Compound & System & Functional & Remark & Depth of the projectile (below the host's highest atom, negative above it) [Å] \\
\hline
fully CH$_3$-terminated Si(111) surface & one impact of a neutral 50 eV Ar atom, incident along the normal, on a line that passes 1.03 Å from H 2.3 Å above the top and 1.30 Å from H 2.3 Å above the top, slab at 0 K, at the moment of the greatest force on the projectile & r2SCAN molecular dynamics & the slab is thin for this impact; one trajectory, not a mean & 2.64 \\